Calculated properties

1. AsRhZr in Pnma, substitutional copper on the rhodium site, 25% Cu doping: v2-sregTM density of states N(E) averaged over approximately E_F ± 0.4 eV 0.452 states/eV per atom
2. MgMoN2 in P63/mmc, substitutional arsenic on the magnesium site, substituted fraction x = 1/8: GGA-PBEsol substitution energy E_sub 6.0 eV
3. HfSSe in P-1, substitutional phosphorus on the sulfur site, substituted fraction x = 1/12: HSE06+D3(BJ) (remark: doubtful: it includes the strain energy of another functional's geometry) substitution energy E_sub 3.1 eV
4. Hf2TaNi in P4/mmm: DFT-LDA density of states N(E) averaged over approximately E_F ± 0.2 eV 0.755 states/eV per atom, ⟨v_F⟩ 3.189 10⁵ m/s
5. BiBr6CsSr in P312: GGA-PBEsol lowest q = 0 optical phonon frequency ν_opt (minus sign if imaginary) 12.23 cm-1
6. AuIn (10-10) surface in P63/mmc, t_film = 14.9 Å: HSE (remark: doubtful) density of states N(E) averaged over approximately E_F ± 0.2 eV 0.327 states/eV per atom
7. Hf2TiIrO8 in Cmm2, (100) surface, 10.0 Å film: HISS density of states N(E) averaged over approximately E_F ± 0.2 eV 0.087 states/eV per atom, spin polarization near the Fermi level -100 %, largest atomic spin magnetic moment 1.027 μB
8. wurtzite MgTe, substitutional vanadium on the magnesium site, substituted fraction x = 1/18: EV93 (remark: doubtful) calculated largest gap near E_F 0.928 eV [experiment: undoped MgTe (β, wurtzite, P63mc): band gap 3.49 eV (direct)]
9. BeCd2O3 (110) surface in Cmc21, t_film = 10.0 Å: GGA-PBEsol calculated band gap E_g 0.4 eV
10. MoTa3 (101) surface in P4/nmm, t_film = 9.4 Å: MACE-MPA-0 (machine-learned potential) γ_surf 2.8 J/m2
11. Bi2O2Sr2Te3 (010) surface in C2/m, t_film = 8.5 Å: GGA-PBEsol conduction band minimum below the vacuum level 3.4 eV
12. GeO5SrZr in C2/c, substitutional tin on the zirconium site, substituted fraction x = 1/4: DFT-LDA (remark: doubtful: it includes the strain energy of another functional's geometry) substitution energy E_sub 5.2 eV
13. AgGa2Nb in P4/mmm, substitutional germanium on the gallium site, substituted fraction x = 1/16: SOGGA (remark: doubtful: it includes the strain energy of another functional's geometry) substitution energy E_sub 0.4 eV
14. Cu2NbPt5 in C2/m, neutral niobium on the platinum site (next to 4 Nb and 8 Pt), supercell size: 32 atoms, reference: pure elements: GGA-PBEsol (remark: doubtful: it relaxed to a cell whose proportions differ from the given one's by over 8%) energy of formation -0.3 eV
15. Cs3I5Rb2 (100) surface in C2/m, t_film = 22.9 Å: HSE ionization potential 5.5 eV
16. Au6CuSn12 (10-11) surface in R-3, t_film = 7.7 Å: GGA-PBEsol calculated band gap E_g 0.0 eV
17. Cd6S4SeTe in P1, substitutional zinc on the cadmium site (next to 3 S and 1 Se), substituted fraction x = 1/24: r²SCAN unit cell dimension a 4.252 Å, b-axis lattice constant 7.347 Å, unit-cell parameter c 11.25 Å, doped-site bond distance d_avg, averaged over the 4 nearest neighbours 2.428 Å, volume change per atom -1.003 %
18. AlNb2Ru3 (101) surface in P4/mmm, t_film = 11.7 Å: HSE density of states N(E) averaged over approximately E_F ± 0.2 eV 0.306 states/eV per atom
19. AlLiSe2 (010) surface in Pna21, t_film = 16.5 Å: DFT-LDA (remark: doubtful: it includes the strain energy of another functional's geometry) γ_surf 0.6 J/m2
20. IrPt7 in Fm-3m, neutral Pt vacancy (next to 12 Pt), 32-atom cell: r²SCAN average outward relaxation of the first-neighbor shell around the defect -0.072 Å, maximum displacement of a host atom from its unrelaxed position 0.072 Å
21. Au7In6Sb2 (0001) surface in P-3m1, t_film = 18.7 Å: HISS E_vac − E_F 4.0 eV
22. Ga3NiSn2Y3 in P-62m: GGA-PBEsol K_0 77 GPa
23. AlSe in P63mc: DFT-LDA volume 24 Å3/atom
24. BiMoTi2 in P4/mmm, neutral bismuth vacancy, supercell size: 32 atoms, reference: pure elements: DFT-LDA (remark: doubtful: it includes the strain energy of another functional's geometry) energy of formation 1.7 eV
25. CrMnO8Ti2 in Cm: PET-OMat-S (machine-learned potential) volume 12 Å3/atom
26. AgCl in R3m, substitutional sulfur on the chlorine site (site 2 of 4), substituted fraction x = 1/16: HSE (remark: doubtful: it includes the strain energy of another functional's geometry) substitution energy E_sub 2.5 eV
27. CuAl8 in I4/mmm, (110) surface, 11.9 Å film: r²SCAN E_vac − E_F 4.5 eV
28. SrMgGaGe2 in I-4m2: GGA-PBEsol density of states N(E) averaged over approximately E_F ± 0.4 eV 0.338 states/eV per atom
29. FePt2 (10-10) surface in P63/mmc, t_film = 14.9 Å: HSE calculated band gap E_g 0.0 eV
30. Sr2IrPdO6 in P-1, neutral Sr vacancy, 30-atom cell, from the pure elements: GGA-PBEsol (remark: doubtful) energy of formation 6.9 eV
31. Au4CuGa (010) surface in Cmmm, t_film = 16.3 Å: HSE calculated band gap E_g 0.0 eV
32. AuCaInMg, (110)-oriented slab, ~12 Å thick, indexed on the ordered crystal's axes: HSE12s calculated band gap E_g 0.0 eV